{"compound": "ZnO", "space_group": "F-43m", "system": "In substituting for Zn, 1 in 16", "method": "PBE+D3", "remark": "doubtful: it includes the strain energy of another functional's geometry", "substitutional energy [eV]": 0.35}
{"compound": "trigonal calcium cadmium arsenide (CaCd2As2)", "space_group": "P-3m1", "system": "(11-20) face, 8.9 Å film", "method": "DFT-PBE", "ionization potential [eV]": 4.25}